First-principles data

LAK gives substitutional H at the O site in an amorphous HfO2 stack between TiN(001) electrodes (8.3 Å from the electrode's outer plane at interface 1, in the amorphous HfO2, at a site bonded to 3 Hf, 8.6×10¹³ per cm²) (remark: one site in one model) a charge state adopted at the electrode's Fermi energy of 1 e, an electrons donated by the defect to the electrode (Bader) of 0.44 and an atoms-in-molecules (AIM) net charge on the hydrogen atom of -0.61 e.

r2SCAN meta-GGA predicts that F interstitial in a metal–insulator–metal stack of amorphous Al2O3 with Ru(0001) electrodes (8.2 Å from the electrode's outer plane at interface 1, in the amorphous Al2O3, 10.5×10¹³ per cm²) (remark: one site in one model) has a charge state adopted at the electrode's Fermi energy of -1 e, an electrons donated by the defect to the electrode (Bader) of -0.31, an atoms-in-molecules (AIM) net charge on the fluorine atom of -0.93 e and a shortest interatomic distance from the F atom to a bonded neighbor, Al of 1.790 Å.

r2SCAN meta-GGA predicts that F on O's site in a stack of amorphous HfO2 and amorphous SiO2 between TiN(001) electrodes with 1.7 more O per nm² (7.5 Å from the electrode's outer plane at interface 1 (with the amorphous HfO2), in the amorphous HfO2, at a site bonded to 3 Hf, 8.6×10¹³ per cm²) (remark: one site in one model) has a charge state adopted at the electrode's Fermi energy of 1 e, an electrons donated by the defect to the electrode (Bader) of 0.41, an atoms-in-molecules (AIM) net charge on the fluorine atom of -0.81 e and a shortest interatomic distance from the F atom to a bonded neighbor, Hf of 2.120 Å.

LAK predicts that N-for-O substitution in the TiN(001)/a-Al2O3/TiN(001) stack (excess O: 5.2 nm⁻²) (5.3 Å from the electrode's outer plane at interface 1, in the amorphous Al2O3, at a site bonded to 3 Al, 8.6×10¹³ per cm²) (remark: one site in one model; the defect moves or rebonds away from this site) has a charge state adopted at the electrode's Fermi energy of 2 e, an electrons donated by the defect to the electrode (Bader) of 0.74 and an atoms-in-molecules (AIM) net charge on the nitrogen atom of -0.83 e.